Computed values

## Pb₇HfSn₈Te₁₆(001) surface in No. 12
r2SCAN+rVV10 results
surface energy: 0.36 J/m^2

## half-Heusler HfCoBi in F-43m, (210) surface, no spin
r2SCAN results
remark: may be polar
surface energy: 1.83 J/m^2

## BiAs(011̄2) surface in No. 160
r2SCAN+rVV10 results
surface energy: 0.49 J/m^2

## BiGa₂Te₃(001) surface in No. 71
RPBE results
surface energy: 0.05 J/m^2

## CaGaP(001) surface in No. 62
r2SCAN+rVV10 results
surface energy: 0.90 J/m^2

## Zr₄Al₃Ge(110) surface in No. 25
r2SCAN results
surface energy: 1.73 J/m^2

## Nb₆AlSb(211) surface in No. 200
r2SCAN results
surface energy: 2.01 J/m^2

## Ga3AlP4 in I-42m, (102) surface
r2SCAN results
surface energy: 0.95 J/m^2

## ZrNiGe2 in P4/nmm, (103) surface, no spin
PBEsol results
surface energy: 1.69 J/m^2

## AgPtAsS₂(150) surface in No. 36
r2SCAN+rVV10 results
surface energy: 0.88 J/m^2

## LuNi₄B(101̄1) surface in No. 191, no spin
r2SCAN results
surface energy: 2.28 J/m^2

## Sb₅Se₅S₂(001) surface in No. 12
r2SCAN+D4 results
surface energy: 0.21 J/m^2